Relaxed structures from a DFT study of the step SiMe3(NMe2) → SiMe3* + NMe2* on bare Cu(111)

They can include metastable forms, forms that only their symmetry keeps from distorting, and reference structures, such as a clean host or a free molecule. Many lattices were held, and may come from another functional. Learned potentials proposed many of the starting structures, and made any amorphous part.

A slab (5 C, 64 Cu, 15 H, 1 N and 1 Si atoms), relaxed in r2SCAN+rVV10 with the first 32 atoms held:
86
Lattice="10.07 0 0 -5.035 8.7209 0 0 0 20" pbc="T T F"
Cu 0 1.454 4.75
Cu 2.518 1.454 4.75
Cu 5.035 1.454 4.75
Cu 7.553 1.454 4.75
Cu -1.259 3.634 4.75
Cu 1.259 3.634 4.75
Cu 3.776 3.634 4.75
Cu 6.294 3.634 4.75
Cu -2.517 5.814 4.75
Cu 0 5.814 4.75
Cu 2.517 5.814 4.75
Cu 5.035 5.814 4.75
Cu -3.776 7.994 4.75
Cu -1.259 7.994 4.75
Cu 1.259 7.994 4.75
Cu 3.776 7.994 4.75
Cu 1.259 0.727 6.806
Cu 3.776 0.727 6.806
Cu 6.294 0.727 6.806
Cu 8.811 0.727 6.806
Cu 0 2.907 6.806
Cu 2.517 2.907 6.806
Cu 5.035 2.907 6.806
Cu 7.552 2.907 6.806
Cu -1.259 5.087 6.806
Cu 1.259 5.087 6.806
Cu 3.776 5.087 6.806
Cu 6.294 5.087 6.806
Cu -2.518 7.267 6.806
Cu 0 7.267 6.806
Cu 2.518 7.267 6.806
Cu 5.035 7.267 6.806
Cu 5.008 0.022 8.836
Cu 7.522 0.011 8.829
Cu 10.035 0.02 8.833
Cu 1.23 2.202 8.838
Cu 3.751 2.204 8.827
Cu 2.489 4.372 8.845
Cu 1.227 6.548 8.83
Cu 3.745 6.549 8.834
Cu -1.284 6.558 8.83
Cu 6.26 6.562 8.822
Cu 2.484 0.044 8.859
Cu 6.265 2.223 8.864
Cu 8.778 2.22 8.86
Cu -0.05 4.356 8.907
Cu 5.016 4.358 8.91
Cu 7.521 4.376 8.876
Cu 7.514 1.406 10.816
Cu -0.034 1.462 10.842
Cu 4.997 1.471 10.84
Cu -2.559 5.924 10.81
Cu 2.488 1.514 10.918
Cu 1.23 3.65 10.924
Cu 3.716 3.64 10.937
Cu 2.476 5.842 10.859
Cu -0.027 5.855 10.859
Cu 4.987 5.865 10.854
Cu -3.824 8.044 10.863
Cu -1.289 8.038 10.852
Cu 1.217 8 10.864
Cu 3.742 8.003 10.871
Cu -1.304 3.662 11.022
Cu 6.261 3.677 11.017
N 7.508 3.683 12.603
H 7.423 1.572 12.926
H -2.455 5.798 12.898
Si 2.742 2.651 13.108
C 7.429 2.519 13.489
H 0.487 3.72 13.539
H 4.784 4.115 13.463
C -2.485 4.858 13.473
H 2.892 0.192 13.645
H 4.501 0.917 13.607
H 3.297 5.05 13.648
H 0.414 1.958 13.684
C 3.758 4.077 13.839
C 3.462 1.089 13.904
C 1.031 2.838 13.892
H 6.509 2.544 14.093
H -1.577 4.832 14.095
H 6.716 4.917 14.146
H 8.286 2.487 14.177
H 3.797 3.919 14.926
H 3.429 1.216 14.995
H 1.157 2.924 14.98

A slab (5 C, 64 Cu, 15 H, 1 N and 1 Si atoms), relaxed in rev-vdW-DF2 with the first 32 atoms held:
86
Lattice="10.07 0 0 -5.035 8.7209 0 0 0 20" pbc="T T F"
Cu 0 1.454 4.75
Cu 2.518 1.454 4.75
Cu 5.035 1.454 4.75
Cu 7.553 1.454 4.75
Cu -1.259 3.634 4.75
Cu 1.259 3.634 4.75
Cu 3.776 3.634 4.75
Cu 6.294 3.634 4.75
Cu -2.517 5.814 4.75
Cu 0 5.814 4.75
Cu 2.517 5.814 4.75
Cu 5.035 5.814 4.75
Cu -3.776 7.994 4.75
Cu -1.259 7.994 4.75
Cu 1.259 7.994 4.75
Cu 3.776 7.994 4.75
Cu 1.259 0.727 6.806
Cu 3.776 0.727 6.806
Cu 6.294 0.727 6.806
Cu 8.811 0.727 6.806
Cu 0 2.907 6.806
Cu 2.517 2.907 6.806
Cu 5.035 2.907 6.806
Cu 7.552 2.907 6.806
Cu -1.259 5.087 6.806
Cu 1.259 5.087 6.806
Cu 3.776 5.087 6.806
Cu 6.294 5.087 6.806
Cu -2.518 7.267 6.806
Cu 0 7.267 6.806
Cu 2.518 7.267 6.806
Cu 5.035 7.267 6.806
Cu 2.485 0.043 8.898
Cu 5.008 0.021 8.871
Cu 7.523 0.01 8.862
Cu 10.037 0.021 8.87
Cu 1.233 2.202 8.877
Cu 3.75 2.205 8.865
Cu 6.266 2.222 8.901
Cu 8.78 2.219 8.897
Cu -0.05 4.357 8.949
Cu 2.49 4.372 8.882
Cu 7.521 4.372 8.919
Cu 1.228 6.548 8.866
Cu 3.746 6.549 8.871
Cu -1.283 6.558 8.862
Cu 6.259 6.561 8.855
Cu 5.017 4.358 8.954
Cu 7.518 1.409 10.878
Cu -0.031 1.465 10.919
Cu 5.001 1.473 10.915
Cu 2.48 5.84 10.938
Cu -2.555 5.921 10.871
Cu -0.026 5.852 10.937
Cu 4.992 5.862 10.933
Cu -3.82 8.044 10.945
Cu -1.286 8.038 10.929
Cu 1.221 8.001 10.944
Cu 2.49 1.513 11.01
Cu 3.721 3.64 11.022
Cu 1.23 3.653 11.003
Cu 3.746 8.003 10.954
Cu -1.304 3.659 11.126
Cu 6.264 3.675 11.123
N 7.51 3.681 12.727
H 7.417 1.562 13.04
H -2.453 5.804 13.012
Si 2.76 2.643 13.233
C 7.431 2.512 13.612
H 4.789 4.143 13.613
C -2.477 4.862 13.596
H 4.544 0.905 13.721
H 0.5 3.71 13.684
H 2.921 0.173 13.774
H 0.415 1.93 13.798
H 3.273 5.061 13.782
C 3.499 1.077 14.028
C 1.04 2.81 14.022
C 3.753 4.088 13.98
H 6.508 2.541 14.228
H -1.557 4.835 14.216
H 8.298 2.474 14.301
H 6.723 4.92 14.282
H 3.472 1.21 15.127
H 1.173 2.877 15.119
H 3.779 3.927 15.076

A slab (5 C, 64 Cu, 15 H, 1 N and 1 Si atoms), relaxed in PBEsol with the first 32 atoms held:
86
Lattice="10.07 0 0 -5.035 8.7209 0 0 0 20" pbc="T T F"
Cu 0 1.454 4.75
Cu 2.518 1.454 4.75
Cu 5.035 1.454 4.75
Cu 7.553 1.454 4.75
Cu -1.259 3.634 4.75
Cu 1.259 3.634 4.75
Cu 3.776 3.634 4.75
Cu 6.294 3.634 4.75
Cu -2.517 5.814 4.75
Cu 0 5.814 4.75
Cu 2.517 5.814 4.75
Cu 5.035 5.814 4.75
Cu -3.776 7.994 4.75
Cu -1.259 7.994 4.75
Cu 1.259 7.994 4.75
Cu 3.776 7.994 4.75
Cu 1.259 0.727 6.806
Cu 3.776 0.727 6.806
Cu 6.294 0.727 6.806
Cu 8.811 0.727 6.806
Cu 0 2.907 6.806
Cu 2.517 2.907 6.806
Cu 5.035 2.907 6.806
Cu 7.552 2.907 6.806
Cu -1.259 5.087 6.806
Cu 1.259 5.087 6.806
Cu 3.776 5.087 6.806
Cu 6.294 5.087 6.806
Cu -2.518 7.267 6.806
Cu 0 7.267 6.806
Cu 2.518 7.267 6.806
Cu 5.035 7.267 6.806
Cu 5.011 0.022 8.837
Cu 7.525 0.013 8.831
Cu 10.038 0.021 8.834
Cu 1.232 2.203 8.845
Cu 3.752 2.204 8.833
Cu 2.489 4.372 8.847
Cu 1.23 6.548 8.831
Cu 3.747 6.549 8.834
Cu -1.282 6.558 8.831
Cu 6.263 6.562 8.824
Cu 2.489 0.044 8.861
Cu 6.268 2.222 8.866
Cu 8.78 2.22 8.865
Cu -0.045 4.354 8.912
Cu 5.018 4.357 8.91
Cu 7.523 4.377 8.878
Cu 7.515 1.407 10.825
Cu -0.034 1.465 10.85
Cu 4.997 1.473 10.848
Cu -2.555 5.927 10.817
Cu 2.487 1.513 10.933
Cu 3.716 3.647 10.942
Cu 1.233 3.651 10.946
Cu 2.477 5.846 10.861
Cu -0.027 5.858 10.86
Cu 4.989 5.869 10.855
Cu -3.821 8.048 10.865
Cu -1.287 8.04 10.858
Cu 1.218 8.004 10.866
Cu 3.744 8.006 10.872
Cu -1.311 3.668 11.03
Cu 6.258 3.679 11.021
N 7.496 3.686 12.596
H 7.437 1.565 12.898
H -2.499 5.81 12.882
Si 2.68 2.813 13.092
C 7.427 2.522 13.472
H 0.468 4.016 13.473
H 4.824 4.117 13.495
C -2.518 4.858 13.463
H 2.678 0.333 13.622
H 4.335 0.99 13.645
H 3.398 5.181 13.608
H 0.315 2.247 13.683
C 3.777 4.171 13.84
C 3.285 1.21 13.907
C 0.975 3.113 13.862
H 6.495 2.529 14.078
H -1.606 4.844 14.097
H 6.67 4.905 14.137
H 8.289 2.496 14.172
H 3.76 4.029 14.94
H 3.212 1.344 15.006
H 1.115 3.235 14.955
